Calculated properties

We ran r²SCAN with HSE06 band edges on the Vac_P defect in GaAl4P5 (space group Imm2, #44) (Wyckoff position 2b at (0, 0.5, 0.75), most favourable chemical potential limit for the defect) (remark: further charges may be stable) and found that its defect formation energy at the valence band maximum (q = -3) is 10.03 eV. When interstitial Te in trigonal Te (space group P3121) (in the growth that favours it most) is calculated with r²SCAN+rVV10 with HSE06 band edges, the defect formation energy at the valence band maximum (q = +2) is 1.78 eV, the defect formation energy at the valence band maximum (q = +1) is 2.16 eV, the defect formation energy at the valence band maximum (q = 0) is 2.03 eV and the defect formation energy at the valence band maximum (q = -2) is 3.65 eV.